{"formula": "α-quartz SiO2", "sg": "P3221", "case": "Hf on Si's site next to interstitial Na, net spin 0 μB at charge +1 and 1 μB at charge 0", "xc": "HISS", "remark": "one charge is never the lowest (negative U); such values missed their lab check", "vertical photoionization energy (electron release from charge 0) [eV]": 3.04, "vertical emission energy if radiative (hole capture at charge 0) [eV]": 5.93}